Simulation summary

rev-vdW-DF2 run on SbSCl [P3m1, #156] finished: a-axis lattice constant = 3.906 Å, unit-cell parameter c = 5.980 Å, D_calc = 3.978 g/cm³, average nearest-neighbor distance = 2.738 Å
DFT (r2SCAN) run on Ba2ZnIn [Fm-3m] finished: a-axis lattice constant = 8.376 Å, D_calc = 5.141 g/cm³, average nearest-neighbor distance = 3.627 Å
DFT (r2SCAN) run on CaPdAl6 [P4/mmm, #123] finished: a-axis lattice constant = 4.236 Å, unit-cell parameter c = 8.603 Å, D_calc = 3.317 g/cm³, average nearest-neighbor distance = 2.641 Å
DFT (r2SCAN) run on La2Y2O4TeSe [Amm2, #38], +1% biaxial strain parallel to (001) finished: a-axis lattice constant = 5.678 Å, b-axis length = 5.678 Å, unit-cell parameter c = 12.60 Å, D_calc = 5.937 g/cm³, average nearest-neighbor distance = 2.516 Å, minimum first-shell distance around Y = 2.252 Å
DFT (r2SCAN) run on ScZr2MgN [P4/mmm, #123], +2.4% biaxial strain parallel to (001) finished: a-axis lattice constant = 4.630 Å, unit-cell parameter c = 4.417 Å, D_calc = 4.660 g/cm³, average nearest-neighbor distance = 2.449 Å, minimum first-shell distance around Mg = 3.199 Å, first-shell Mg bond distance (max.) = 3.274 Å
DFT (r2SCAN) run on SnGeSi2O8 [Cmm2, #35] finished: a-axis lattice constant = 6.121 Å, b-axis length = 6.263 Å, unit-cell parameter c = 5.744 Å, D_calc = 5.664 g/cm³, average nearest-neighbor distance = 1.812 Å
DFT (r2SCAN) run on Si7C [I-42m], at 7.5 GPa finished: a-axis lattice constant = 5.076 Å, unit-cell parameter c = 10.05 Å, D_calc = 2.675 g/cm³, average nearest-neighbor distance = 2.055 Å, minimum first-shell distance around Si = 1.908 Å, first-shell Si bond distance (max.) = 2.351 Å
DFT (PBEsol) run on AgTeO [P1], -3% biaxial strain in the (001) plane finished: a-axis lattice constant = 4.072 Å, b-axis length = 4.464 Å, unit-cell parameter c = 6.652 Å, D_calc = 7.330 g/cm³, average nearest-neighbor distance = 2.194 Å, minimum first-shell distance around O = 1.901 Å
DFT (r2SCAN) run on SnGe5 [P3m1, #156], pressure: 6 GPa finished: a-axis lattice constant = 4.015 Å, unit-cell parameter c = 9.870 Å, D_calc = 5.808 g/cm³, average nearest-neighbor distance = 2.424 Å, minimum first-shell distance around Sn = 2.517 Å, first-shell Sn bond distance (max.) = 2.578 Å
DFT (r2SCAN) run on ZrPt2Ni [P4/mmm, #123] finished: a-axis lattice constant = 3.951 Å, unit-cell parameter c = 3.902 Å, D_calc = 14.72 g/cm³, average nearest-neighbor distance = 2.777 Å
DFT (r2SCAN) run on Sr2NiCuSb2 [P-6m2], -1.2% biaxial strain in the (0001) plane finished: a-axis lattice constant = 4.353 Å, unit-cell parameter c = 9.267 Å, D_calc = 5.908 g/cm³, average nearest-neighbor distance = 2.806 Å, minimum first-shell distance around Cu = 2.513 Å, first-shell Cu bond distance (max.) = 2.513 Å
DFT (r2SCAN) run on zircon-type LuVO4 [I41/amd], +1.2% uniaxial strain along [001] finished: a-axis lattice constant = 6.992 Å, unit-cell parameter c = 6.290 Å, D_calc = 6.262 g/cm³, average nearest-neighbor distance = 1.796 Å, minimum first-shell distance around O = 1.708 Å, first-shell O bond distance (max.) = 1.708 Å; vs experimental value: unstrained LuVO4 (zircon type, I41/amd): density 6.23 g/cm³; unstrained LuVO4 (zircon, I41/amd): a = 7.026, c = 6.231 Å
r2SCAN+D3(BJ) run on In4TeSe2S [Cm, #8] finished: a-axis lattice constant = 17.28 Å, b-axis length = 4.062 Å, unit-cell parameter c = 7.020 Å, D_calc = 5.293 g/cm³, average nearest-neighbor distance = 2.628 Å, cell angle beta (conventional cell) = 98.42 degrees
hybrid DFT (HSE06) run on Cs2HgSe [Fm-3m, #225] finished: a-axis lattice constant = 8.714 Å, D_calc = 5.475 g/cm³, average nearest-neighbor distance = 3.773 Å
DFT (PBEsol) run on MnHgSe2 [R-3m, #166] finished: a-axis lattice constant = 3.354 Å, unit-cell parameter c = 26.47 Å, D_calc = 7.986 g/cm³, average nearest-neighbor distance = 2.658 Å
DFT (r2SCAN) run on Ag2CdSe4 [I41/a, #88], pressure: 2 GPa (remark: doubtful: the cell's symmetry or starting geometry may have kept it from a lower structure) finished: a-axis lattice constant = 6.978 Å, unit-cell parameter c = 12.85 Å, D_calc = 6.837 g/cm³, average nearest-neighbor distance = 2.537 Å, minimum first-shell distance around Ag = 2.493 Å, first-shell Ag bond distance (max.) = 2.522 Å